Calculated properties

Within PBEsol ΔSCF on r²SCAN+rVV10 geometries, a surface Co atom (bonded to 7 Si, and to Ti of the adsorbate; 0.6 Å below the adsorbate-free surface's top heavy atom) beside reacted TiI4 (split into I3Ti (on Co and Si) and I (on Co and Si)) on CoSi2(111) without adsorbates, its outer trilayer consisting of one Co plane between two Si planes (adsorption density 0.91 nm⁻²) (remark: its lab check passed, but had no case like this; other products may be lower) is found to have a Co 2p3/2 binding energy shift relative to the substrate peak of -0.11 eV.
A Ga atom (bonded to 4 O; 3.47 Å from the defect) at an O vacancy holding one H (charge -1; as H on metal; the missing O was bonded to 3 Ga; nearest metals Ga at 1.5 Å, Ga at 1.5 Å, Ga at 1.8 Å, Ga at 3.3 Å and Ga at 3.5 Å) in amorphous Ga-Zn-O with Ga:Zn = 5:1 was studied in LAK on r²SCAN geometries (remark: such values missed their lab check; a learned potential made the glass; metals trap two of the electrons), where its NQCC C_Q for Ga-71 equals -16.6 MHz.
Within HSE06 on r²SCAN+rVV10 geometries, AlN, layered hexagonal, buckling suppressed by constraint, cation-site dopants Ca (8.33%) and Zr (8.33%) (film constrained in plane to the (0001) net of the wurtzite phase, equibiaxial strain 0%, alloy modeled by one Al40Ca4Zr4N48 SQS) (remark: this method missed its lab check) is found to have a calculated Eg (counting any defect levels) of 2.64 eV.
Within DD-r²SCAN, a Ge_Al-Ti_Al pair in wurtzite aluminium nitride (energetically preferred configuration in each charge state) (remark: not checked against measurements) is found to have a lowest principal elastic dipole moment at charge -1 and EF = Ev (positive sign: defect expands the lattice) of 7.1 eV, a median eigenvalue of Pij for q = -1 and EF = Ev (positive = lattice expansion) of 18.2 eV and a largest principal elastic dipole component, q = -1, Fermi level referenced to and set at the VBM (positive sign for lattice dilation) of 22.7 eV.
A knocked-on aluminum atom in AlAs (aluminium arsenide) [F-43m] (10.9 eV PKA bonded to 4 As, 144-atom supercell, 0 K, recoil along [-1 1 0.2], 43° from the direction to a bonded neighbor, impact parameter 0.6 Å relative to the Al atom 4.0 Å ahead, single trajectory) was studied in r²SCAN molecular dynamics, where its instantaneous KE of the primary recoil (t = 36.42 fs) equals 4.27 eV, its instantaneous KE of the primary recoil (t = 55.71 fs) equals 1.68 eV, its instantaneous KE of the primary recoil (t = 81.09 fs) equals 0.76 eV, its instantaneous KE of the primary recoil (t = 120.01 fs) equals 0.78 eV, its instantaneous KE of the primary recoil (t = 183.22 fs) equals 0.36 eV and its instantaneous KE of the primary recoil (t = 270.87 fs) equals 0.07 eV.
The reaction Si* + 4 CH3OH(g) → Si vacancy holding 4 H + Si(OCH3)4(g) at a top Si atom (originally bonded to 4 O) on amorphous SiO2 with a free OH coverage of 1.4 per nm² (surface area of 1.45 nm² per cell) was studied in RPBE//r²SCAN+rVV10 (remark: r2SCAN+rVV10 missed its lab check on which materials etch; a state may be metastable; another Si also takes a fifth neighbour, which the equation doesn't show; one patch of a glass that a learned potential made; the site is in a strained three-membered ring; the surface is metastable, as it has a lower form), where its ΔE_rxn per atom removed (overall reaction) equals -1.36 eV.
A B atom (bonded to 3 Cl, and to O of the surface) of intact adsorbed BCl3 on amorphous HfO2 with 6.7 F per nm² (coverage 0.84 per nm²) was studied in PBEsol ΔSCF on r²SCAN+rVV10 geometries (remark: its lab check passed, but had no case like this; one small patch, and a learned potential made the glass; the surface is metastable, as it has a lower form), where its B 1s BE (vs. E_vac of the adsorbate-free surface, one-point calibration to experiment) equals 198.55 eV.
An O atom (in CHO2; bonded to C, and to 2 Y of the surface) of reacted HCOOH (split into CHO2 (on Y) and H (on O)) on hydroxylated (111) surface of bixbyite-type Y2O3 with a bridging OH coverage of 3.1 nm⁻² (adsorption density 0.52 nm⁻²) was studied in r²SCAN+rVV10 (remark: other products may be lower), where its internuclear distance of the oxygen-carbon bond equals 1.26 Å, its shortest adsorbate–surface O–Y distance equals 2.60 Å, its d_max(O–Y) to the surface equals 2.74 Å and its vertical distance above the highest heavy atom of the adsorbate-free surface equals 0.2 Å.
A loss peak (mostly the twist of NH2 bonded to two Si) in the infrared difference spectrum (after less before, reacting groups only, field normal to the surface, 20 cm-1 line width) of the step N-MoF5* + N2H4 → N-MoF4(NHNH2)* + HF (earlier: MoF6 binds at N-H and loses F as HF; one surface proton had also moved) on β-Si3N4(0001) with 6.0 NH2/nm² and 6.0 NH/nm² (in-plane cell area of 1.5 nm²) was studied in r²SCAN+rVV10 (remark: not checked against measurements; the product may have lower forms), where its magnitude of the negative IR difference peak per cell, as the intensity of one line of equal height equals 38 km/mol.
Within r²SCAN molecular dynamics, the recoil ejection of Mo from the surface of initially bare Mo(100), then modified (added S: 5.1 per nm²) (kick along the outward normal to the Mo atom, which has 9 Mo-Mo and 2 Mo-S bonds to the surface and lies 1.06 Å below the highest atom, 0.79 nm² cell at 0 K, one trajectory after a recoil of 7.681 eV) is found to have a force pulling the Mo atom back toward the surface at 149.39 fs of 0.90 eV/Å, a force pulling the Mo atom back toward the surface at 196.1 fs of 0.31 eV/Å and a force pulling the Mo atom back toward the surface at 251.31 fs of 0.14 eV/Å.
Within r²SCAN ΔSCF on r²SCAN+rVV10 geometries, a Cl atom (in Cl4Mo; bonded to Mo, and to 3 Ti of the surface; one of 3 alike) of the adsorbed product of the step MoCl5 → MoCl4* + Cl* on clean Ti(0001) surface (adsorption density 0.84 nm⁻²) (remark: its lab check passed, but had no case like this; the product may have lower forms) is found to have a Cl 2p3/2 core-level binding energy (CLBE, Fermi-level reference, aligned to one measured peak) of 200.05 eV.
Within ωB97M-V/SMD//B3LYP-D4, Ge–Si bond oxidation by aqueous H2O2/HF in the Ge(SiH3)2(OH)-SiH3 cluster model of SiGe (stepwise oxidation mechanism, with 3 additional explicit waters, etchant as a preformed complex at 1 M) (remark: this method missed its lab check) is found to have a ΔG of the reactant complex vs. separated reactants (25 °C) of 16.9 kJ mol⁻¹, a ΔG‡(TS1) vs. separated reactants (Si–F formation, 25 °C) of 61.3 kJ mol⁻¹, a Gibbs free energy of the first intermediate (bond intact) relative to the separated reactants at 25 °C of 42.1 kJ mol⁻¹, a ΔG_TS2 relative to the free reactants (Ge-Si breaking, T = 25 °C) of 61.3 kJ mol⁻¹, a G(INT2) − G(separated reactants) at 25 °C (bond cleaved, no new bond in its place) of 19.6 kJ mol⁻¹ and a Gibbs energy of the third transition state relative to the separated reactants (Ge-O forms, O-O breaks and 3 H transfers, 25 °C) of 71.4 kJ/mol.
Vanadium (V, which isn't a vacancy) on Si's site next to a vacancy of Si in 4H-SiC [P63mc] (4H polytype, charge -1, spin 1, on the hexagonal site of Si and the quasi-cubic site of Si, about Cs symmetry, nucleus: C with 3 Si at 1.84 Å, with the most spin) was studied in r²SCAN on HSE06 geometries, where its local spin population from Voronoi analysis equals 0.596 electrons.
Within rev-vdW-DF2, atomic O on the Ru(10-11) surface (the most weakly bound atom of an adsorbed layer of 4.5 O atoms/nm² (3 per cell), with the others left on the surface, most stable site) is found to have a largest O-induced displacement of a host atom (all O atoms in the cell combined) of 0.09 Å and a substrate deformation energy per supercell caused by all its O atoms of 0.24 eV.
Within HSE06 on r²SCAN geometries, an O atom (bonded to 3 In; 3.21 Å from the defect) at an O vacancy (charge 0; the missing O was bonded to 2 In and 2 Zn; nearest metals In at 1.6 Å, Zn at 1.8 Å, In at 2.3 Å, Zn at 2.5 Å and Zn at 3.4 Å) in amorphous InGaZnO_x (In/Ga/Zn molar ratio 2/1/3) (remark: such values missed their lab check; a learned potential made the glass) is found to have a ¹⁷O quadrupolar coupling constant C_Q of 5.01 MHz.
The recoil ejection of AlBr from the surface of initially bare Al(110), then modified (added Br: 4.4 per nm²) (kick along the outward normal to the group AlBr as a whole, which has 7 Al-Al bonds to the surface and whose Al lies 2.31 Å below the highest atom, 0.90 nm² cell at 0 K) was studied in r²SCAN (remark: this method missed its lab check on differences between elements' cohesive energies), where its energy to remove a neutral AlBr fragment to infinity without any relaxation equals 2.52 eV.
An H atom (neighbours Zn at 1.62 Å (which has 3 O), Ga at 1.84 Å (3 O); nearest O at 2.48 and 2.67 Å) at an O vacancy holding one H (charge -1; as H on metal; the missing O was bonded to 2 Ga and 1 Zn; nearest metals Ga at 1.5 Å, Ga at 1.7 Å, Zn at 2.3 Å, Ga at 3.2 Å and Ga at 3.3 Å) in amorphous In-Ga-Zn oxide (In:Ga:Zn = 1:3:2) was studied in r²SCAN (remark: such values missed their lab check, which had only other elements; a learned potential made the glass; metals trap two of the electrons, and in HSE06 such forms are almost never as stable as charge +1), where its electric quadrupole coupling constant C_Q of the ²H nucleus equals 0.070 MHz and its EFG asymmetry parameter η equals 0.21.
Within LAK on r²SCAN geometries, Si3Ge (P-4m2) with Tl on 2.08% of the Si sites (7.5×10²⁰ cm⁻³) (ordered alloy, periodic array of neutral dopants, site beside 2 Si and 2 Ge, at the undoped r2SCAN lattice, site symmetry mm2, no spin-orbit coupling) (remark: not checked against measurements; another form is close in energy, and other methods may prefer it; the band is ill-defined at some k-points; the mass is rough, as the band is strongly mixed) is found to have a band velocity at EF normalised to the undoped value after correction for band folding by the dopant array of 0.94.
An O atom (bonded to 2 Ga and 1 Zn; 2.72 Å from the defect) at an O vacancy holding one H (charge -1; as H on metal; the missing O was bonded to 1 Ga and 2 Zn; nearest metals Ga at 1.8 Å, Zn at 1.9 Å, Zn at 2.5 Å, Ga at 2.9 Å and Zn at 3.4 Å) in amorphous InGaZnO_x (In/Ga/Zn molar ratio 1/3/6) was studied in HSE06 on r²SCAN geometries (remark: such values missed their lab check; a learned potential made the glass; it may ionize in a larger cell; metals trap two of the electrons, and in HSE06 such forms are almost never as stable as charge +1), where its ¹⁷O quadrupolar coupling constant C_Q equals 4.40 MHz.
Within r²SCAN+rVV10, the reaction Hf-O + NH3 → Hf-NH2 + H-O of one molecule with one Hf-O bond in amorphous Hf2Si2O5N2 (at one 1.89 Å bond picked as typical, with the attacked Hf bonded to 3 O and 2 N, and the leaving O to 1 Si and 1 Hf at an angle of 157° to the bond) (remark: a learned potential made the glass; the attacked bond doesn't fully break) is found to have a zero-point energy (ZPE) contribution to the transition state energy, referenced to the isolated molecule and the empty glass of 0.06 eV and a ZPE correction to ΔE_rxn (relative to the separated gas molecule and glass) of 0.06 eV.
the gas-phase reaction Sn(CH3O)2Cl2 + CH3OH → Sn(CH3O)3Cl + HCl was studied in transition-state theory with Eckart tunneling on ωB97M-V//ωB97X-D3(BJ) (remark: this method missed its lab check on rates), where its log10 k_HPL at 100 °C (k in cm³/molecule/s) equals -20.6, its log10 k_HPL at 200 °C (k in cm³/molecule/s) equals -19.3, its log10 k_HPL at 300 °C (k in cm³/molecule/s) equals -18.5 and its log10 k_HPL at 400 °C (k in cm³/molecule/s) equals -17.8.
WO2Cl2 adsorbed on Si-terminated tetragonal WSi2(112) precovered with 14.5 Si per nm² (1.24 nm² cell) was studied in rev-vdW-DF2 (remark: this method missed its lab check on clean surfaces; the surface itself rearranges; it may split as it lands; the search may have missed a lower arrangement of the layer), where its change in E_ads with respect to the pristine surface (positive = less strongly bound) equals 0.72 eV.
Within LAK on r²SCAN geometries, a Ga atom (bonded to 5 O; to 4 O without the defect; 3.72 Å from the defect) at interstitial H (charge -1; as H on metal; nearest metals Ga at 1.5 Å, Ga at 2.6 Å, Ga at 3.4 Å, Ga at 3.4 Å and Ga at 3.5 Å) in amorphous Ga2O3 (remark: such values missed their lab check; a learned potential made the glass; usually not the lowest form at this charge) is found to have a NQCC C_Q for Ga-71 of 19.8 MHz.
Within LAK on r²SCAN geometries, an O atom (bonded to 2 In and 2 Zn; 3.03 Å from the defect) at interstitial H (charge -1; as a hydroxyl; nearest metals Zn at 2.4 Å, Ga at 2.6 Å, Zn at 2.6 Å, Ga at 2.7 Å and Zn at 2.8 Å) in amorphous InGaZnO_x (In/Ga/Zn molar ratio 1/1/4) (remark: such values missed their lab check; a learned potential made the glass; the structure isn't a minimum in HSE06; it may ionize in a larger cell; metals trap two of the electrons, and in HSE06 such forms are almost never as stable as charge +1; includes a lasting rearrangement of the glass) is found to have a ¹⁷O quadrupolar coupling constant C_Q of -2.18 MHz.
Within ωB97M-V/C-PCM//B3LYP-D4, OH⁻(aq) cleaving the Ge-Ge bond of GeH-Ge at a corner of a ten-atom germanium cluster capped with H modelling a (111) surface (adduct-free direct pathway, 1 M etchant, 3 added explicit waters) (remark: this method missed its lab check) is found to have a ΔG of the reactant complex vs. separated reactants (25 °C) of 42.4 kJ mol⁻¹, a Gibbs free energy change from the separated reactants to the bond-cleaved intermediate bearing a new group on the central atom at 25 °C of 74.0 kJ mol⁻¹, a ΔG‡(TS2, H transfer) measured from the separated reactants at 25 °C of 112.3 kJ mol⁻¹ and a relative Gibbs energy of the post-reaction complex (25 °C, separated reactants as zero) of 54.0 kJ mol⁻¹.
Within optB88-vdW//rev-vdW-DF2, the reaction Ir(cod)(Cp)* → Ir(cyclo[CCH2CH2CHCHCH2CH2CH])(Cp)* + H* on Ir(211) precovered with 7.7 CO per nm² (1.82 nm² cell, cod: 1,5-cyclooctadiene) (remark: the same calculation in rev-vdW-DF2 missed its lab check on clean surfaces' barriers; any barrier to entering the layer is left out) is found to have a TS energy vs. gas-phase reactant of -1.14 eV.
An O atom (neighbours Ga at 1.81 Å (which has 4 O), Ga at 1.86 Å (5 O), Zn at 2.00 Å (4 O)) in amorphous Ga-Zn-O with Ga:Zn = 2:1 (melt-quench model no. 1, without defects, 1 eV smearing, energy calibration from the experimental ZnO peak position) was studied in LAK with a full core hole on r²SCAN geometries (remark: such values missed their lab check; a learned potential made the glass), where its onset energy of the oxygen K-edge NEXAFS spectrum at the 0.25 Mb level equals 532.35 eV, its normalized first moment of the O K-edge XAS spectrum over 528–548 eV equals 539.01 eV, its energy of the 1st of 3 peaks in the oxygen K-edge X-ray absorption spectrum equals 534.7 eV, its O K-edge XAS peak position (peak 2 of 3) equals 540.3 eV and its hν at O K-edge XAS peak 3 of 3 equals 543.4 eV.
Within HSE06 on r²SCAN geometries, a Ga atom (bonded to 5 O; 3.93 Å from the defect) at interstitial H (charge -1; as a hydroxyl; nearest metals Ga at 2.5 Å, In at 2.7 Å, Ga at 2.9 Å, In at 2.9 Å and Ga at 3.1 Å) in amorphous InGaZnO_x (In/Ga/Zn molar ratio 2/3/1) (remark: such values missed their lab check; a learned potential made the glass; metals trap two of the electrons, and in HSE06 such forms are almost never as stable as charge +1) is found to have a NQCC C_Q for Ga-71 of 21.3 MHz.
Within HSE06 on r²SCAN geometries, an O atom (neighbours In at 2.12 Å (which has 5 O), In at 2.13 Å (5 O), Ga at 2.20 Å (5 O), In at 2.38 Å (6 O); 2.22 Å from the defect) at an O vacancy (charge +2; the missing O was bonded to 4 In; nearest metals In at 2.2 Å, In at 2.3 Å, In at 2.3 Å, In at 2.5 Å and In at 3.6 Å) in amorphous In-Ga-O with In:Ga = 2:1 (remark: such values missed their lab check; a learned potential made the glass) is found to have a ¹⁷O quadrupolar coupling constant C_Q of -3.07 MHz and an EFG asymmetry parameter η of 0.48.
Within r²SCAN+rVV10//rev-vdW-DF2, the elementary step SiH3CH3* → SiH2CH3* + H* on the Ni/Si-terminated NiSi(111) surface precovered by 1.3 iPr-amd nm⁻² (1.54 nm² cell, iPr-amd: N,N'-diisopropylacetamidinate) (remark: not checked against measurements; an adsorbed state may be short-lived) is found to have a reaction energy at infinite separation of the adsorbed species of -1.22 eV.
the aqueous cleavage of the Ge-Si bond of Ge(SiH3)3-SiH3 (a cluster model of SiGe) by HF with H3O⁺ (3 further explicit waters, etchant at 1 mol/L, its parts already together, direct path with no adduct) was studied in ωB97M-V/SMD//B3LYP-D4 (remark: this method missed its lab check; a lower path may exist; ωB97M-V's barriers for Ge and SiGe are far above those from measured etch rates), where its ΔG‡ component at 25 °C from the electronic energy in vacuum equals 85.7 kJ mol⁻¹, its continuum solvation term of the activation Gibbs energy ΔG‡ at 25 °C equals 62.3 kJ mol⁻¹, its vibrational zero-point term in the activation Gibbs energy at T = 25 °C equals -1.9 kJ mol⁻¹, its thermal correction to ΔH‡ at 25 °C (ZPE not included) equals 3.3 kJ mol⁻¹ and its ΔG‡ − ΔH‡ at 25 °C (entropic term, −TΔS‡) equals 49.2 kJ mol⁻¹.
An O atom (bonded to 2 Ga and 1 Zn; 3.07 Å from the defect) at interstitial H (charge -1; as a hydroxyl; nearest metals Ga at 2.4 Å, Ga at 2.5 Å, In at 3.1 Å, Ga at 3.3 Å and Ga at 3.3 Å) in amorphous InGaZnO_x (In/Ga/Zn molar ratio 1/2/1) was studied in HSE06 on r²SCAN geometries (remark: such values missed their lab check; a learned potential made the glass; metals trap two of the electrons, and in HSE06 such forms are almost never as stable as charge +1; includes a lasting rearrangement of the glass), where its ¹⁷O quadrupolar coupling constant C_Q equals 4.63 MHz.